Simulation summary

Crystal & System & Method & Remark & Minimum bond distance r_min(Si–Cl) [Å] & Largest bonded Si–Cl distance [Å] & Shortest bond length Si-Si (to the surface) [Å] & Longest bond length Si-Si (to the surface) [Å] & Height above the topmost non-hydrogen atom of the adsorbate-free surface [Å] \\
\hline
pristine p(2×2)-reconstructed Si(100) with buckled dimers & Si atom (in Cl2Si; bonded to 2 Cl, and to 2 Si of the surface) of the adsorbed product of the step SiCl3* → SiCl2* + Cl* (earlier: Si2Cl6 dissociates at its bond to SiCl3; SiCl3 = trichlorosilyl), surface concentration Γ = 0.85 nm⁻² & r2SCAN+rVV10 & the product may have lower forms & 2.05 & 2.07 & 2.40 & 2.44 & 1.3 \\